{"compound": "MnFe₁₄Si", "space_group": "Cmmm", "system": "Hᵢ", "method": "r2SCAN meta-GGA", "single-atom hydrogen binding energy in the host [eV]": -0.03, "effective volume of one added hydrogen atom [Å3]": 2.2, "change in total magnetic moment of the cell on adding one H atom [Bohr magnetons]": -0.18, "net magnetic moment reduction caused by one added H atom [Bohr magnetons]": 0.18}